HSE12s predicts that intermetallic Co9CuPd2 (space group Immm) (remark: doubtful: the cell isn't fully relaxed) has a total magnetic moment per atom of 1.78 μB per atom.
DFT (LDA) predicts that intermetallic Ni3Rh (space group Pm-3m) has a total magnetic moment per atom of 0.62 μB per atom.